DFT results

Q: What does rev-vdW-DF2 give for a single Na adatom on Si(100)-(2×1), with one Cl on each dimer atom (remark: the same calculation in r2SCAN+rVV10 missed its lab check on barriers)?
A: The activation energy for adatom hopping along the easiest direction is 0.562 eV.

Task: estimate the HSE06 result for the (Sn_Si + Mg_Si) complex in low quartz (silicon dioxide) (charge -1, spin 1/2, about C1 symmetry, nucleus: O with 1 Sn at 1.93 Å and 1 Mg at 2.01 Å, with the most spin) (remark: HSE06, which gave the structure, may spread the hole too far).
Answer: isotropic ¹⁷O HFCC -55.9 MHz, ¹⁷O anisotropic hfi parameter (A∥ − a)/2 -97.2 MHz, CQ(¹⁷O) 10.0 MHz, quadrupolar asymmetry parameter ηQ 0.71, Voronoi spin population of the atom 0.640 electrons and PAW-sphere s spin population of the atom 0.011 electrons